DFT results

Formula & Symmetry & System & Functional & Remark & Surface formation energy [J/m²] & experiment \\
\hline
LuNi$_{2}$B$_{2}$C (100) & #139 & slab thickness = 6.9 Å & r²SCAN & doubtful: it includes the strain energy of another functional's geometry & 2.50 & - \\
TaGe2 & P6222 & (0001) surface, 9.1 Å film & MACE-MPA-0 (machine-learned potential) & - & 1.48 & - \\
Ni & Fm-3m & (111) surface, 8.0 Å film & GGA-PBEsol & - & 2.30 & Ni (Fm-3m): mean surface energy 2.28 J/m² \\
MgSnAs$_{2}$ (11$\bar{2}$0) & #160 & slab thickness = 6.4 Å & MACE-MPA-0 (machine-learned potential) & - & 0.47 & - \\
L10 FePt (110) & #123 & slab thickness = 5.7 Å & MEAM (force field) & - & 2.76 & - \\
L12 Pt3Fe & Pm-3m & (111) surface, 6.7 Å film & PET-OMat-S (machine-learned potential) & not the ground state & 1.63 & - \\
NiO (101) & #131 & slab thickness = 4.9 Å & PBEsol+U & doubtful: it includes the strain energy of another functional's geometry & 1.46 & - \\
MgZnO2 & Cmmm & (100) surface, 15.5 Å film & GGA-PBE & doubtful: it includes the strain energy of another functional's geometry & 3.00 & - \\
Ca$_{3}$BN$_{3}$ (110) & #123 & slab thickness = 5.0 Å & SevenNet-0+D3(BJ) (machine-learned potential) & - & 0.76 & - \\
Co$_{2}$PtAl (100) & #139 & slab thickness = 9.1 Å & GGA-PBEsol & - & 2.38 & - \\
polar orthorhombic ZrO$_{2}$ (010) & - & slab thickness = 15.3 Å & MACE-MPA-0 (machine-learned potential) & - & 1.42 & ZrO2 (amorphous): mean surface energy 0.5 J/m² (surface in air, drop solution calorimetry) \\
WNb$_{2}$CN$_{2}$ & P3m1 & (11$\bar{2}$0) surface plane, 7.4 Å film & GGA-PBE & - & 3.02 & - \\
ordered Mg$_{1.5}$Zn$_{0.5}$In (010) & #189 & slab thickness = 14.9 Å & GGA-PBE & - & 0.55 & - \\
CaYAsS (110) & #123 & slab thickness = 5.7 Å & revPBE & doubtful: it includes the strain energy of another functional's geometry & 0.45 & - \\
ordered HgSe$_{0.4}$Te$_{0.6}$ (11$\bar{2}$0) & #160 & slab thickness = 4.6 Å & GGA-PBE & - & 0.06 & - \\
RbO (100) & #71 & slab thickness = 8.3 Å & WC & doubtful: it includes the strain energy of another functional's geometry & 0.39 & - \\
FeCoMnNi (110) & #99 & slab thickness = 8.2 Å & GGA-PBEsol & doubtful: it includes the strain energy of another functional's geometry & 2.65 & - \\
Al$_{2}$NP (11$\bar{2}$0) & #160 & slab thickness = 6.9 Å & PBE+D3 & doubtful: it includes the strain energy of another functional's geometry & 0.69 & - \\
zincblende AlP (110) & - & slab thickness = 3.9 Å & GGA-PBE & - & 0.71 & - \\
rocksalt CsCl (110) & - & slab thickness = 12.5 Å & PET-OMat-S+D3(BJ) (machine-learned potential) & - & 0.26 & - \\
stishovite (SiO$_{2}$) & - & (100)-oriented surface, slab thickness = 10.5 Å & GGA-PBEsol & - & 1.31 & SiO2 (phase not stated): mean surface energy 0.307 J/m² (silica) \\
hexagonal CdS (10$\bar{1}$0) & - & slab thickness = 14.3 Å & revTPSS & doubtful: it includes the strain energy of another functional's geometry & 0.32 & - \\
Ga3AsSb2 & Imm2 & (100) surface, 8.4 Å film & GGA-PBEsol & - & 0.57 & - \\
LaGa2 & P6/mmm & (10-11) surface, 5.7 Å film & GGA-PBE & - & 0.83 & - \\